First-principles data

Task: estimate the DFT-r2SCAN result for an O atom (bonded to 2 In and 1 Ga at 1.97 to 2.28 Å) in a-InGaZnO (In:Ga:Zn = 3:1:1) (defect-free quenched configuration #5) (remark: such values missed their lab check; a learned potential made the glass).
Answer: NQCC C_Q for ¹⁷O -4.07 MHz and electric-field-gradient (EFG) asymmetry η 0.41

Task: estimate the HSE06 on r²SCAN geometries result for an O atom (bonded to 1 Ga and 3 Zn; 3.64 Å from the defect) at interstitial H (charge +1; as a hydroxyl; nearest metals Zn at 2.4 Å, Zn at 2.4 Å, Zn at 2.5 Å, Ga at 2.6 Å and Zn at 2.6 Å) in amorphous In-Ga-Zn oxide (In:Ga:Zn = 1:3:6) (remark: such values missed their lab check; a learned potential made the glass).
Answer: NQCC C_Q for ¹⁷O -2.66 MHz

Q: What does LAK on r²SCAN geometries give for an O atom (bonded to 2 In and 1 Zn; 3.84 Å from the defect) at an O vacancy holding one H (charge -1; as H on metal; the missing O was bonded to 3 Ga; nearest metals Ga at 1.7 Å, Ga at 2.0 Å, Ga at 2.2 Å, Ga at 3.0 Å and Zn at 3.3 Å) in a-InGaZnO4 cooled at a rate of 3 × 10¹² K/s (remark: such values missed their lab check; a learned potential made the glass; metals trap two of the electrons, and in HSE06 such forms are almost never as stable as charge +1)?
A: The NQCC C_Q for ¹⁷O is 5.58 MHz.

Task: estimate the LAK on r²SCAN geometries result for an O atom (bonded to 1 In and 2 Ga; to 2 In and 2 Ga without the defect; 3.60 Å from the defect) at interstitial H (charge +1; as a hydroxyl; nearest metals Ga at 2.4 Å, Ga at 2.5 Å, Zn at 2.9 Å, In at 3.1 Å and Ga at 3.2 Å) in a-InGaZnO (In:Ga:Zn = 1:2:1) (remark: such values missed their lab check; a learned potential made the glass).
Answer: NQCC C_Q for ¹⁷O 3.39 MHz

Task: estimate the HSE06 on r²SCAN geometries result for an O atom (bonded to 1 In, 2 Ga and 1 Zn at 1.88 to 2.22 Å) in a-InGaZnO (In:Ga:Zn = 2:3:1) (defect-free quenched configuration #3) (remark: such values missed their lab check; a learned potential made the glass).
Answer: NQCC C_Q for ¹⁷O -2.13 MHz

Task: estimate the HSE06 on r²SCAN geometries result for an O atom (bonded to 1 In and 2 Ga; 3.84 Å from the defect) at interstitial H (charge -1; as H on metal; nearest metals Ga at 1.5 Å, Ga at 2.3 Å, Ga at 2.9 Å, Ga at 3.3 Å and In at 3.4 Å) in a-InGaO (In:Ga = 1:5) (remark: such values missed their lab check; a learned potential made the glass; usually not the lowest form at this charge).
Answer: NQCC C_Q for ¹⁷O 5.84 MHz

Task: estimate the DFT-r2SCAN result for an O atom (bonded to 2 In and 1 Zn; 3.76 Å from the defect) at an O vacancy (charge 0; the missing O was bonded to 2 In and 1 Ga; nearest metals Ga at 1.5 Å, In at 1.6 Å, In at 2.3 Å, In at 3.2 Å and In at 3.5 Å) in a-InGaZnO (In:Ga:Zn = 10:1:1) (remark: such values missed their lab check; a learned potential made the glass).
Answer: NQCC C_Q for ¹⁷O 3.94 MHz and electric-field-gradient (EFG) asymmetry η 0.08

Q: What does LAK on r²SCAN geometries give for an O atom (bonded to 4 In; 3.43 Å from the defect) at an O vacancy (charge 0; the missing O was bonded to 4 In; nearest metals In at 1.7 Å, In at 2.4 Å, In at 2.5 Å, In at 2.8 Å and Zn at 3.7 Å) in a-InZnO (In:Zn = 2:1) (remark: such values missed their lab check; a learned potential made the glass; includes a lasting rearrangement of the glass)?
A: The NQCC C_Q for ¹⁷O is -2.67 MHz.

Task: estimate the DFT-r2SCAN result for an O atom (bonded to 3 In; 2.86 Å from the defect) at two interstitial H from a split H2 (charge 0; as one H on metal and a hydroxyl; the metals nearest to either H are In at 1.8 Å, Zn at 2.3 Å, Zn at 2.4 Å, In at 2.8 Å and In at 2.8 Å) in a-InZnO (In:Zn = 5:1) (remark: such values missed their lab check; a learned potential made the glass).
Answer: NQCC C_Q for ¹⁷O 4.44 MHz and electric-field-gradient (EFG) asymmetry η 0.47

Task: estimate the LAK on r²SCAN geometries result for an O atom (bonded to 1 Ga and 3 Zn; 2.89 Å from the defect) at interstitial H (charge -1; as a hydroxyl; nearest metals Zn at 2.5 Å, Ga at 2.5 Å, Zn at 2.5 Å, Ga at 2.6 Å and Ga at 3.0 Å) in a-GaZnO (Ga:Zn = 1:1) (remark: such values missed their lab check; a learned potential made the glass; metals trap two of the electrons; includes a lasting rearrangement of the glass).
Answer: NQCC C_Q for ¹⁷O 4.40 MHz

Task: estimate the DFT-r2SCAN result for an O atom (bonded to 1 Ga and 2 Zn; 3.85 Å from the defect) at an O vacancy holding one H (charge -1; as H on metal; the missing O was bonded to 1 Ga and 3 Zn; nearest metals Zn at 1.8 Å, Zn at 1.9 Å, Ga at 2.3 Å, Zn at 2.4 Å and Zn at 3.3 Å) in a-GaZnO (Ga:Zn = 1:2) (remark: such values missed their lab check; a learned potential made the glass; metals trap two of the electrons, and in HSE06 such forms are almost never as stable as charge +1; includes a lasting rearrangement of the glass).
Answer: NQCC C_Q for ¹⁷O 4.47 MHz and electric-field-gradient (EFG) asymmetry η 0.80

Task: estimate the DFT-r2SCAN result for an O atom (bonded to 2 In and 2 Zn; 3.64 Å from the defect) at interstitial H (charge -1; as a hydroxyl; nearest metals Zn at 2.2 Å, Zn at 2.2 Å, Zn at 2.6 Å, In at 2.7 Å and In at 2.9 Å) in a-InZnO (In:Zn = 1:2) (remark: such values missed their lab check; a learned potential made the glass; it may ionize in a larger cell; metals trap two of the electrons, and in HSE06 such forms are almost never as stable as charge +1).
Answer: NQCC C_Q for ¹⁷O 2.73 MHz and electric-field-gradient (EFG) asymmetry η 0.23

Q: What does LAK on r²SCAN geometries give for an O atom (bonded to 1 In and 2 Ga; 2.77 Å from the defect) at an O vacancy with one H 2.1 Å away (charge -1; as H on metal; the missing O was bonded to 1 In and 2 Ga; the metals nearest to the vacant site are Ga at 1.4 Å, In at 1.7 Å, Ga at 2.5 Å, Ga at 3.4 Å and Ga at 3.4 Å) in amorphous In-Ga oxide (In:Ga = 1:1) (remark: such values missed their lab check; a learned potential made the glass; the structure isn't a minimum in HSE06; metals trap two of the electrons, and in HSE06 such forms are almost never as stable as charge +1)?
A: The NQCC C_Q for ¹⁷O is 5.42 MHz.

Task: estimate the LAK on r²SCAN geometries result for an O atom (of a hydroxyl; neighbours Ga at 1.99 Å (which has 5 O), Zn at 2.07 Å (5 O), Zn at 2.16 Å (3 O); H at 0.973 Å; 0.97 Å from the defect) at interstitial H (charge -1; as a hydroxyl; nearest metals Zn at 2.5 Å, Ga at 2.5 Å, Zn at 2.6 Å, Ga at 2.8 Å and Ga at 3.0 Å) in a-GaZnO (Ga:Zn = 5:1) (remark: such values missed their lab check; a learned potential made the glass; metals trap two of the electrons).
Answer: NQCC C_Q for ¹⁷O -6.56 MHz and electric-field-gradient (EFG) asymmetry η 0.23

Q: What does LAK on r²SCAN geometries give for an O atom (bonded to 3 In and 1 Ga; 2.63 Å from the defect) at an O vacancy holding one H (charge +1; as H on metal; the missing O was bonded to 3 In and 1 Ga; nearest metals In at 2.1 Å, Ga at 2.2 Å, In at 2.2 Å, In at 2.5 Å and In at 3.4 Å) in a-InGaO (In:Ga = 3:1) (remark: such values missed their lab check; a learned potential made the glass)?
A: The NQCC C_Q for ¹⁷O is -2.18 MHz.

Q: What does HSE06 on r²SCAN geometries give for an O atom (bonded to 3 Ga at 1.87 to 1.90 Å) in amorphous Ga2O3 (defect-free, quenched sample 5) (remark: such values missed their lab check; a learned potential made the glass)?
A: The NQCC C_Q for ¹⁷O is 6.37 MHz.